formula & symmetry & theory & result \\
\hline
monoclinic I₃InLiRb & P2₁/m, no. 11 & r2SCAN+rVV10 & mean Bader charge (Rb) 0.83 e; mean Bader charge (Li) 0.89 e; mean Bader charge (In) 0.63 e; mean Bader charge (I) -0.78 e \\
orthorhombic Au₄In₂Y₃ & Amm2, no. 38 & r2SCAN & resistivity times mean free path along worst axis 44.2 ×10⁻¹⁶ Ω m² \\
Sc2CrFe3 & P63/mmc & r2SCAN & interband ε2 (3 eV) 16; interband ε2 (5 eV) 8.6 \\
monoclinic C₆H₆AgNO₄ & P2₁/c, no. 14 & r2SCAN+rVV10 & elastic constant (C44) 19.8 GPa; elastic constant (C55) 14.4 GPa; elastic constant (C66) 7.5 GPa; elastic constant (C15) -3.0 GPa; elastic constant (C25) -15.3 GPa; elastic constant (C35) -12.3 GPa \\
triclinic Cl₆OSTi & P-1, no. 2 & r2SCAN+U+rVV10 & distance to the next valence band 0.13 eV \\
monoclinic Cs₃O₆OsRb₂ & C2/m, no. 12 & r2SCAN & magnetisation 0.047 T \\
monoclinic Cs₂Gd₆N₂Te₇ & C2/m, no. 12 & r2SCAN+rVV10 & volume 33 Å³ per atom \\
orthorhombic B₅O₁₂Yb₃ & Pmna, no. 53 & r2SCAN & hole mass (along b) 7.6 m_e \\
Y2VNi9 & P4/mmm & r2SCAN & magnetic moment 0.0 μB per atom \\
Ca2AgZn3Al4 & P-4m2 & r2SCAN & interband ε2 (0.5 eV) 50; interband ε2 (0.75 eV) 29; interband ε2 (1 eV) 19; interband ε2 (1.25 eV) 13; interband ε2 (1.5 eV) 15; interband ε2 (2 eV) 17 \\
monoclinic Ba₅P & C2/m, no. 12 & r2SCAN & nearest neighbours (Ba–P) 3.26 Å; nearest neighbours (Ba–Ba) 3.63 Å \\
tetragonal MgPt₉Ta₂ & P4/mmm, no. 123 & r2SCAN & resistivity times mean free path along worst axis 85.8 ×10⁻¹⁶ Ω m² \\